First-principles data

| formula | system | method | remark | min. slope of formation energy vs. (001) biaxial tensile strain across orientational variants of the defect, charge 0 [meV/%] | maximum dE_f/dε over defect orientations for biaxial tensile strain in the (001) plane, charge state 0 [meV/%] | dE_f/dε for uniaxial stress ∥ [110] (ε > 0 in tension, q = 0, min. over orientations) [meV/%] | maximum ∂E_form/∂ε over orientations, uniaxial tension along [110] with lateral relaxation, charge state 0 [meV/%] |
|---|---|---|---|---|---|---|---|
| MgO (magnesia) | substitutional rhodium on the magnesium site (Rh(Mg)), energetically preferred configuration in each charge state | DFT-r2SCAN | the supercell may bias an open shell's anisotropy; not checked against measurements | -99 | 25 | -47 | 12 |